HSE06 gives As on the P site in trigonal P3Pd6Y2 [P31m, #157] (substitution level 1/9) a substitution energy E_sub of 0.36 eV. HSE06 gives Nb on the Ta site (site 1 of 2) in rhombohedral C3HfMoTa2 [R3m, #160] (substitution level 1/8) a substitution energy E_sub of 0.17 eV. HSE06 gives Ga substituting for Au (next to 9 Au and 3 Sn) in Au5Sn [R32] (1 in 20) (remark: doubtful) a substitution energy E_sub of -0.09 eV. PBEsol gives Sb substituting for Te (site 2 of 8) in MgCd7Te8 [R3m] (1 in 24) (remark: doubtful: it relaxed to a cell whose proportions differ from the given one's by over 8%) a substitution energy E_sub of 1.55 eV. r²SCAN predicts that As on the N site (next to 3 Ca and 3 Zr) in rhombohedral Ca4N8TaZr3 [R-3m, #166] (substitution level 1/16) has a substitution energy E_sub of 3.96 eV. PBEsol gives Si on the C site in rhombohedral CHf2Mg [R3m, #160] (substitution level 1/7) a substitution energy E_sub of 2.44 eV. optB86b-vdW gives Zn on the Al site in orthorhombic AlInN4Sc2 [Cmmm, #65] (substitution level 1/6) (remark: doubtful: it includes the strain energy of another functional's geometry) a substitution energy E_sub of 3.54 eV. r²SCAN gives Cu on the Al site in B2 AlPd [Pm-3m, #221] (substitution level 1/16) (remark: doubtful) a substitution energy E_sub of 0.83 eV. HSE06 gives Lu on the Sn site in tetragonal CZTS (Cu2ZnSnS4) [I-42m, #121] (substitution level 1/4) (remark: doubtful: it includes the strain energy of another functional's geometry) a substitution energy E_sub of -2.50 eV. r²SCAN predicts that O substituting for F in RbF2 [I4/mmm] (1 in 16) has a substitution energy E_sub of 1.58 eV. HSE06 gives Bi on the Ge site in wurtz-stannite Ag2CdGeS4 (substitution level 1/4) a substitution energy E_sub of 1.79 eV. r2SCAN+rVV10 predicts that Ta on the Ti site in trigonal titanium disilicide (TiSi2) [P3212, #153] (substitution level 1/9) has a substitution energy E_sub of 0.03 eV. PET-OMat-S (machine-learned potential) gives Rh on the Ti site in rhombohedral Ni4Ti3 [R-3, #148] (substitution level 1/12) a substitution energy E_sub of 0.28 eV. HSE06 predicts that Zn on the Au site in hexagonal AuC2SnZr4 [P-6m2, #187] (substitution level 1/4) (remark: doubtful: it includes the strain energy of another functional's geometry) has a substitution energy E_sub of 0.42 eV. r2SCAN+SOC predicts that Cd on the Al site in cubic AlSnV6 [Pm-3, #200] (substitution level 1/4) (remark: doubtful: it includes the strain energy of another functional's geometry) has a substitution energy E_sub of 1.59 eV. PET-MAD-S 1.6 (machine-learned potential) gives Sn substituting for Ta (site 2 of 2) in Ta2W3TiC6 [P4mm] (1 in 8) a substitution energy E_sub of 5.29 eV. BEEF-vdW predicts that Mn on the Ni site in rhombohedral Ca2NiRh3 [R-3m, #166] (substitution level 1/4) (remark: doubtful: it includes the strain energy of another functional's geometry) has a substitution energy E_sub of 0.04 eV. r²SCAN predicts that Al on the As site (4-fold site) in monoclinic As2CuY [C2/m, #12] (substitution level 1/16) (remark: doubtful: the cells may differ in a second way, such as a distortion that only some of them made, so their differences needn't come from the stated change) has a substitution energy E_sub of 2.21 eV. r²SCAN predicts that Ru on the Cu site (site 2 of 2) in famatinite-type AsCu3Se4 (substitution level 1/12) has a substitution energy E_sub of 0.87 eV. HSE06 predicts that Mn on the Ag site in tetragonal AgO2Sr [P4/mmm, #123] (substitution level 1/8) (remark: doubtful: the cells may differ in a second way, such as a distortion that only some of them made, so their differences needn't come from the stated change) has a substitution energy E_sub of -4.63 eV. r²SCAN gives Bi on the Se site (site 7 of 7) in rhombohedral Mg3Se7Zn4 [R3m, #160] (substitution level 1/21) a substitution energy E_sub of 4.09 eV. MS0 gives Zn on the Pd site (site 2 of 3) in tetragonal Hf3Pd5 [P4/mmm, #123] (substitution level 1/20) (remark: doubtful: it includes the strain energy of another functional's geometry) a substitution energy E_sub of 0.70 eV. HSE06+D3(BJ) predicts that Cl on the Se site (site 7 of 8) in trigonal HfSe8TiZr2 [P3m1, #156] (substitution level 1/32) (remark: doubtful: it includes the strain energy of another functional's geometry) has a substitution energy E_sub of -0.23 eV. r²SCAN predicts that Ir on the Rh site in rhombohedral InRhSrZn [R3m, #160] (substitution level 1/8) has a substitution energy E_sub of 0.25 eV.